First-principles data

| compound | symmetry | functional | remark | enthalpy of mixing ΔH_mix from the Amm2 end members Fr2CuAgO4 and Fr2CuAgS4 [meV/atom] |
|---|---|---|---|---|
| AgCuFr2S3O | Cm | DFT-HSE06 | doubtful: the cell and its end members may not have kept one structure | 28.39 |